Ge3C (Cm) by GGA-PBE (remark: doubtful: it includes the strain energy of another functional's geometry) -> energy of formation 0.57 eV per atom
InScPI (P-6m2) by GGA-PBE -> density of states within about 0.2 eV of the Fermi level 0.316 states/eV per atom
Sr2OF2 (Cmmm) by r2SCAN meta-GGA -> volume 17.0 Å³ per atom
Zn5HgSe5Te (P3m1) by GGA-PBEsol -> volume 24.4 Å³ per atom